DFT results

According to PBEsol, RuCuAl (Fmmm, #69) has a density of states within about 0.2 eV of the Fermi energy of 0.575 states/eV per atom, a shear modulus (VRH average) of 48.59 GPa, an E_Hill of 134.3 GPa, a ħω_p (directional average) of 3.303 eV, an orientation-averaged ρλ product of 15.60 10⁻¹⁶ Ω m² and an isotropic Poisson ratio (VRH) of 0.382. At the HSE06 level, Sr2BiNbO6 (C2/m, #12) shows a calculated Eg of 2.98 eV. According to PBEsol, Sr2OTe (P4/nmm) (remark: without LO-TO splitting) has a maximum zone-center phonon frequency (no LO-TO splitting) of 397 cm⁻¹. According to HSE06, Cu3Au-type TaIr3 has a calculated Eg of 0.00 eV. According to PET-OMAD-S (machine-learned potential), Rb4KH5 (R-3m, #166) has an enthalpy of formation of -0.19 eV per atom. According to PBEsol, Ti2TaPd (P4/mmm, #123) has a lowest zone-centre optic mode frequency (negative when imaginary) of 117.0 cm⁻¹, a basal-plane ρe-ph at 300 K of 16.18 micro-ohm cm, a c-axis electron-phonon resistivity at 300 K of 33.07 micro-ohm cm, a λe-ph of 0.451 and an electronic MFP λe (T = 300 K) of 4.710 nm. According to EV93, Au2CdGeSe2Te2 (Fmm2, #42) (on the lattice of Ag2CdGeSe2Te2) has a density of states within about 0.2 eV of the Fermi energy of 0.067 states/eV per atom. According to PET-MAD-S 1.6+D3(BJ) (machine-learned potential), BaSrSi (F-43m, #216) has a lowest zone-centre optic mode frequency (negative when imaginary) of 102.6 cm⁻¹. At the r2SCAN level, SrMgNI (P-6m2, #187) shows an atomic volume of 22.0 Å3/atom. At the HSE06 level, W3V (Fm-3m, #225) shows a calculated Eg of 0.00 eV. According to LDA, InGa2P2As (Imm2, #44) has a mh* (harmonic average over directions) of 0.139 m_0. According to r2SCAN, CaLa2SnO6 (R3, #146) has an enthalpy of formation of -3.09 eV per atom.